Compound & Symmetry & Functional & Result \\
\hline
Rb$_2$TaSBr$_5$ & I4mm & PBEsol & volume 31.3 Å³ per atom \\
ScSbSe$_3$ & P2$_1$/m & PET-OMAD-S (machine-learned potential) & shear modulus (Hill average) 15.78 GPa; Young's modulus (Hill average) 39.25 GPa; Poisson's ratio (Hill average) 0.244; longitudinal speed of sound in a polycrystal 3.047 km/s; transverse speed of sound in a polycrystal 1.773 km/s; elastic Debye temperature 195.9 K \\